Calculated properties

We ran PBE0-D4//rev-vdW-DF2 on solid Pt(C11H21N2)(allyl) (C11H21N2 has SMILES CC(=CC(C)=NC(C)C)[N-]C(C)C) (hypothetical molecular crystal, P21/c, primitive cell containing 4 f.u., structure prototype: the Pd analog) (remark: the same calculation in rev-vdW-DF2 missed its lab check on differences between like compounds) and found that its electronic energy change on sublimation (no vibrational terms) is 105.7 kJ mol⁻¹, its enthalpy of sublimation at 298 K, estimated as the static sublimation energy minus 2RT is 100.8 kJ mol⁻¹ and its dispersion component (D4) of the static energy of sublimation is 119.4 kJ mol⁻¹.
We ran HSE06 on a N-site vacancy complexed with a substitutional Si impurity at the B site in c-BN (charge -1, spin 1/2, about C1 symmetry, nucleus: N with 4 B at 1.55 to 1.58 Å, 1.55 Å from the atom with the most spin) (remark: the sign means little, as η is near 1) and found that its e²Qq/h (¹⁴N) is -0.29 MHz and its EFG asymmetry parameter η is 0.97.
We ran HSE06-D3//r2SCAN+rVV10 on BCl₃ on freestanding 1L-MoSe₂ (molecular adsorption, coverage 0.66 nm⁻²) (remark: not checked against measurements) and found that its adsorption energy (negative if bound) is -0.56 eV.
We ran HSE06 on Y on Al's site next to a vacancy of Al in wurtzite AlN (P63mc) (charge -2, spin 1/2, about Cs symmetry, nucleus: N with 4 Al at 1.87 to 2.23 Å, 2.82 Å from the atom with the most spin) and found that its nitrogen-14 hyperfine interaction tensor eigenvalue closest to zero is 6.49 MHz, its intermediate-magnitude principal value of the ¹⁴N hyperfine tensor is 6.56 MHz, its principal ¹⁴N hyperfine coupling constant of largest magnitude is 16.1 MHz and its core contribution to A_iso(¹⁴N) is -2.96 MHz.
When a loss peak (mostly the O-H stretch of weakly hydrogen-bonded OH bonded to Si) in the infrared difference spectrum (after less before, reacting groups only, field normal to the surface, 20 cm-1 line width) of the step O-HfBr3* + H2O → O-HfBr2(OH)* + HBr (earlier: HfBr4 binds at O-H and loses Br as HBr) on α-cristobalite SiO2(101) with 4.9 single silanols per nm² (1.6 nm² cell) is calculated with r2SCAN+rVV10 (remark: such values missed their lab check in r2SCAN+rVV10; the product may have lower forms), the harmonic vibrational frequency is 3757 cm^-1.
We ran HSE06 on a substitutional N impurity at the O site complexed with a substitutional Mg impurity at the Sc site in cubic Sc₂O₃ (Ia-3) (lowest-energy configuration for each charge state) (remark: the supercell may bias an open shell's anisotropy; not checked against measurements) and found that its (dE_f/dε_∥)_min over orientations, (001) biaxial strain, tension positive, q = +1, EF = E_VBM is -64 meV/%, its upper bound over defect orientations of the formation energy change per unit tensile biaxial strain in the (001) plane, charge +1, Fermi level at VBM is 62 meV/%, its rate of change of the formation energy with uniaxial-stress tensile strain along [110], q = +1, Fermi energy at the valence band edge, lowest value over orientations is -35 meV/% and its maximum strain derivative of the defect formation energy over orientations, uniaxial tension along [110], charge state +1, Fermi level at the VBM is 78 meV/%.
We ran DD-r2SCAN on vanadium (V, which isn't a vacancy) on Al's site in rhombohedral LaAlO3 (R-3c) (in its lowest form at each charge) (remark: rough, as the host's stress is far from linear; not checked against measurements) and found that its defect relaxation volume for q = 0 is 6.6 Å^3.
We ran HSE06 on As on N's site next to interstitial Ga in wurtzite GaN (P63mc) (in its lowest form at each charge) (remark: not checked against measurements) and found that its (3+/1+) CTL above the VBM is 2.02 eV, its pressure coefficient of the energy separation from the VBM up to the (+3/+1) level is 19 meV/GPa and its pressure dependence of the (+3/+1) level depth below EC, d(EC − ET)/dP is 19 meV/GPa.
When the reaction RhCl(CO)2* → RhCl(CO)* + CO* on Si-terminated MnP-type RhSi(011) (axes b < a < c) precovered with 3.8 N(CH3)2 per nm² (A = 1.58 nm²) is calculated with RPBE//rev-vdW-DF2, the activation energy from the adsorbed reactant is 1.02 eV, the TS energy vs. gas-phase reactant is 0.17 eV and the change in transition-state energy from the clean surface, with both energies relative to the gas is 2.03 eV.
We ran G0W0@ωB97X-D3(BJ)//ωB97X-D3(BJ) on gaseous NbHEt4 (name: tetraethylhydridoniobium) (remark: not checked against measurements) and found that its vertical ionization energy from occupied level 13 (counted from the HOMO, degenerate levels as one) is 15.5 eV, its vertical ionization energy from occupied level 14 (counted from the HOMO, degenerate levels as one) is 19.5 eV, its vertical ionization energy from occupied level 15 (counted from the HOMO, degenerate levels as one) is 19.8 eV, its vertical ionization energy from occupied level 16 (counted from the HOMO, degenerate levels as one) is 23.4 eV and its vertical ionization energy from occupied level 17 (counted from the HOMO, degenerate levels as one) is 24.0 eV.
When a single Al atom adsorbed on clean TiC(100) is calculated with r2SCAN+rVV10 (remark: this method missed its lab check on metal adatoms), the ΔE_ads from the free atom (negative = exothermic) is -2.902 eV.
When the reaction Ir(cod)(Cp)* → Ir(cyclo[CCHCHCHCH])(cod)* + H* on Ir(111) precovered with 1.2 (Cp) per nm² (1.61 nm² cell, cod: 1,5-cyclooctadiene) is calculated with RPBE//rev-vdW-DF2 (remark: any barrier to entering the layer is left out), the TS energy vs. gas-phase reactant is 1.12 eV.
When gaseous HfF2(NH2) (name: amidodifluorohafnium) is calculated with G0W0@ωB97X-D3(BJ)//ωB97X-D3(BJ) (remark: not checked against measurements), the vertical ionization energy from occupied level 1 (counted from the HOMO, degenerate levels as one) is 7.3 eV, the vertical ionization energy from occupied level 2 (counted from the HOMO, degenerate levels as one) is 10.5 eV, the vertical ionization energy from occupied level 3 (counted from the HOMO, degenerate levels as one) is 13.6 eV, the vertical ionization energy from occupied level 4 (counted from the HOMO, degenerate levels as one) is 14.6 eV, the vertical ionization energy from occupied level 5 (counted from the HOMO, degenerate levels as one) is 15.0 eV and the vertical ionization energy from occupied level 6 (counted from the HOMO, degenerate levels as one) is 15.0 eV.
We ran optB88-vdW//rev-vdW-DF2 on the reaction Al(N(CH3)2)2(iPr-amd)* → Al(N(CH3)2)(iPr-amd)* + N(CH3)2* on Al/Cu-terminated θ-CuAl2(101) (iPr-amd: N,N'-diisopropylacetamidinate) (remark: the same calculation in rev-vdW-DF2 missed its lab check) and found that its activation energy from the adsorbed reactant is 0.22 eV and its TS energy vs. gas-phase reactant is -1.91 eV.
When gaseous InCl3(CO) (name: carbonyltrichloroindium) is calculated with CCSD(T)//ωB97X-D3(BJ) (remark: not checked against measurements), the adiabatic EA with the anion optimized to a complex of weakly interacting fragments is 2.11 eV and the anion vertical detachment energy (anion consists of loosely bound fragments) is 3.47 eV.
We ran transition-state theory on RPBE with PBEsol's prefactor on a single Ir adatom at a close-packed step of V(110) (remark: the same calculation in r2SCAN+rVV10 missed its lab check on barriers) and found that its hop-over (roll-over) step-descent rate per path at 25 °C is 1.1e-16 s⁻¹, its hop-over (roll-over) step-descent rate per path at 100 °C is 4.8e-11 s⁻¹, its hop-over (roll-over) step-descent rate per path at 250 °C is 0.00013 s⁻¹ and its hop-over (roll-over) step-descent rate per path at 400 °C is 0.49 s⁻¹.
When isolated H₂ molecule on an unsupported 1H-MoS₂ monolayer containing a one-ring hole (three Mo columns and three S columns removed) (chemisorbed) is calculated with r2SCAN+rVV10 (remark: one such state, which may not be the lowest), the max. atomic displacement (sheet) is 0.09 Å, the total magnetic moment μ_tot (spin contribution) is 0.00 μ_B, the size of the largest atomic magnetic moment antiparallel to the main moment, integrated over its PAW sphere is 0.57 μ_B and the largest on-site moment in the PAW sphere, magnitude is 0.57 μ_B.
When an O vacancy with added 2 H near the interface of HfSiO4 on Si(001) (0.4 Å into the amorphous HfSiO4 from interface 1, the upper (001) face of Si against HfSiO4) is calculated with r2SCAN (remark: one site in one model; its depth differs with its charge; not checked against measurements), the binding energy (positive if bound) relative to 2 separate atoms of interstitial H 7.6 Å into the amorphous HfSiO4 (Fermi level at the VBM of Si) is 1.30 eV.
When the reaction Zn-O + CH3OH → Zn-OCH3 + H-O of one molecule with one Zn-O bond in glassy Zn₂SiO₄ (one Zn–O bond (1.94 Å, chosen for a low saddle-point energy), Zn under attack 4-fold coordinated by O, leaving O shared by 1 Si and 2 Zn at 91° and 164° to the bond) is calculated with r2SCAN+rVV10 (remark: a learned potential made the glass; the attacked bond doesn't fully break), the theoretical Eg (Γ point, TS) is 2.79 eV and the theoretical cell bandgap at the Γ point after the reaction is 2.81 eV.
When an O-site vacancy complexed with a substitutional Y impurity at the Zr site in HfZrO₄ (Pc) (O site, CN = 1 Hf + 2 Zr, ⟨d⟩ = 2.11 Å, M = 0 μB (q = -1) and 1 μB (q = -2), metastable geometry for q = -1) is calculated with DD-r2SCAN (remark: one charge is never the lowest (negative U); the pair isn't bound at some charges; the host also self-traps holes; such values missed their lab check), the full width at half maximum of the emission band at 0 K for hole capture at charge -2 is 0.50 eV.
When a surface O atom (bonded to 2 Al, and to C of the adsorbate; 1.3 Å below the adsorbate-free surface's top heavy atom) beside intact adsorbed acetic acid on hydroxylated α-Al₂O₃(1-102) substrate with 4.1 × 10¹⁴ terminal and 4.1 × 10¹⁴ bridging OH groups per cm² (adsorbed at a surface density of 0.82 × 10¹⁴ per cm²) is calculated with r2SCAN on r2SCAN+rVV10 geometries (remark: a bond of the surface opens), the net Bader charge of the oxygen atom in the ground state is -1.42 e and the Bader atomic charge q(O) in the core-hole final state, hole charge counted is -0.83 e.
We ran r2SCAN ΔSCF on r2SCAN+rVV10 geometries on a C atom (bonded to 3 F and C; one of 2 alike) of intact adsorbed hexafluoroacetylacetone (enol) on HfO₂ (amorphous, 6.7 surface F per nm²) (adsorbed at a surface density of 0.84 × 10¹⁴ per cm²) (remark: its lab check passed, but had no case like this; one small patch, and a learned potential made the glass; the surface is metastable, as it has a lower form; a bond of the surface opens) and found that its BE(C 1s) relative to E_vac of the surface prior to adsorption (single-line experimental calibration) is 297.56 eV.
We ran r2SCAN+rVV10 on rutile TiO2 with 1 B for Ti and 1 F for O in 16 formula units (lowest arrangement found, stress-free, space group P1) (remark: not checked against measurements; the rutile cell can't hold a distortion that may lower it) and found that its O contribution to the valence band maximum is 0.97, its normalized projection of the CBM onto Ti atoms is 0.95 and its normalized projection of the CBM onto O atoms is 0.05.
We ran r2SCAN (VASP) on Na interstitial at the (111) CTB in GaP (F-43m) (rotation-type twin, total supercell charge +1) (remark: not checked against measurements; uncertain by about 0.005 eV from the potential step across the fault) and found that its minimum segregation energy over sites in the planar fault, for the side of the polar fault on which the defect has the lower energy, negative if bound to the fault is -0.537 eV.